compound; space group; functional; peak n-type ZT at 900 K with the lattice thermal conductivity scaled from 300 K
La₂SrC₆; P2₁, #4; derived from AMSET without the carriers' screening of phonons (r²SCAN's bands fitted to HSE06's, with spin-orbit coupling), and from the phonons' Boltzmann equation (r²SCAN); 0.55